When LiCuS (space group P4/nmm, no. 129) is calculated with DD-r2SCANH with spin-orbit coupling, the lowest direct band-to-band transition energy minus band gap in DD-r2SCANH is 0.00 eV.
When InTaS2 (space group P-6m2, no. 187) is calculated with PBE, the formation energy per atom is -0.89 eV/atom.
We ran HSE06 on BaCd(SO4)2 (space group P-3, no. 147) and found that its calculated electronic band gap is 6.36 eV.
We ran HSE06 on Cs2LiAsO4 (space group I-4, no. 82) and found that its calculated smallest direct band-gap energy Eg,dir is 5.97 eV.